{"formula": "ZnGeO2", "sg": "C2/m", "case": "at 6 GPa", "xc": "HSE06@PBE", "theoretical minimum direct band gap [eV]": 2.776}